compound	symmetry	method	result
rock salt KF	-	r²SCAN+rVV10	mean refractive index change per unit pressure 6.30 10⁻³ per GPa; maximum stress-optic coefficient 3.6 per TPa; maximum acousto-optic figure of merit M2 for longitudinal waves 1.23 10⁻¹⁵ s³/kg; maximum Brillouin figure of merit n⁷p²/(ρv) 38.5 10⁻⁹ m² s/kg
Cs4Zr3Se14	C2/c	r²SCAN+rVV10	mean refractive index change per unit pressure 83.04 10⁻³ per GPa; maximum acousto-optic figure of merit M2 for longitudinal waves 233.39 10⁻¹⁵ s³/kg; maximum Brillouin figure of merit n⁷p²/(ρv) 2172.8 10⁻⁹ m² s/kg
KNaSb2S4	C2	r2SCAN	mean refractive index change per unit pressure 77.65 10⁻³ per GPa; maximum stress-optic coefficient 118.47 per TPa; maximum acousto-optic figure of merit M2 for longitudinal waves 289.83 10⁻¹⁵ s³/kg; maximum Brillouin figure of merit n⁷p²/(ρv) 4735.8 10⁻⁹ m² s/kg
Hg3Te2I2	C2	r²SCAN+rVV10	mean refractive index change per unit pressure 107.89 10⁻³ per GPa; maximum stress-optic coefficient 201.33 per TPa; maximum acousto-optic figure of merit M2 for longitudinal waves 816.1 10⁻¹⁵ s³/kg; maximum Brillouin figure of merit n⁷p²/(ρv) 4244.4 10⁻⁹ m² s/kg
BaCaNH	P6_3mc	r²SCAN+rVV10	mean refractive index change per unit pressure 20.12 10⁻³ per GPa; maximum stress-optic coefficient 12.13 per TPa; maximum acousto-optic figure of merit M2 for longitudinal waves 33.67 10⁻¹⁵ s³/kg; maximum Brillouin figure of merit n⁷p²/(ρv) 857 10⁻⁹ m² s/kg
Na3SbSe3	P2_13	r²SCAN+rVV10	mean refractive index change per unit pressure 66.31 10⁻³ per GPa; maximum stress-optic coefficient 27.86 per TPa; maximum acousto-optic figure of merit M2 for longitudinal waves 124.71 10⁻¹⁵ s³/kg; maximum Brillouin figure of merit n⁷p²/(ρv) 1949 10⁻⁹ m² s/kg
CsMgSb	P4/nmm	r²SCAN+rVV10	mean refractive index change per unit pressure 17.08 10⁻³ per GPa; maximum stress-optic coefficient 28.71 per TPa; maximum acousto-optic figure of merit M2 for longitudinal waves 34.3 10⁻¹⁵ s³/kg; maximum Brillouin figure of merit n⁷p²/(ρv) 505.2 10⁻⁹ m² s/kg
CaHfBr6	R-3	r²SCAN+rVV10	mean refractive index change per unit pressure 35.19 10⁻³ per GPa; maximum stress-optic coefficient 6.07 per TPa; maximum acousto-optic figure of merit M2 for longitudinal waves 35.7 10⁻¹⁵ s³/kg; maximum Brillouin figure of merit n⁷p²/(ρv) 452.3 10⁻⁹ m² s/kg